{"compound": "SrMgIn3", "space_group": "I-4m2", "system": "r2SCAN structure", "method": "HSE", "ρ₀λ product along a (constant mean free path approximation) [×10⁻¹⁶ Ω m²]": 20.4, "(ρ₀λ)_c, constant mean free path [×10⁻¹⁶ Ω m²]": 49.3, "resistivity × mean free path (constant MFP, based on direction-averaged conductivity) [×10⁻¹⁶ Ω m²]": 25.3}